When a surface Ta atom (bonded to 3 N, and to 2 C, O and Mo of the adsorbate; level with the adsorbate-free surface's top heavy atom) beside reacted Mo(CO)6 (split into C5MoO5 (on Ta) and CO (on Ta)) on bare θ-TaN(0001), ending in Ta (coverage 1.12 × 10¹⁴ cm⁻²) is calculated with RPBE ΔSCF on r2SCAN+rVV10 geometries (remark: its lab check passed, but had no case like this; the surface is metastable, as it has a lower form; its calibration, in a metal, may not carry over; other products may be lower), the Ta 4f7/2 binding energy (referenced to the Fermi level, calibrated to one measured line) is 23.22 eV.